Simulation summary

| formula | symmetry | theory | result |
|---|---|---|---|
| AgAu₃Hg₄Se₃S | #1 | PBEsol | mean distance from Se to its 3 nearest neighbours 2.478 Å |
| TiMo2NbTe7Se | Pm | r2SCAN+rVV10 | mean distance from Se to its 3 nearest neighbours 2.557 Å; mean distance from Te to its 3 nearest neighbours 2.760 Å |
| Sn4S4TeSe3 | Pm | r2SCAN+D3(BJ) | mean distance from Se to its 3 nearest neighbours 2.701 Å; mean distance from Te to its 3 nearest neighbours 2.871 Å |
| K₄Ag₂Au₂Se₃S | #44 | r2SCAN | mean distance from Se to its 3 nearest neighbours 2.596 Å |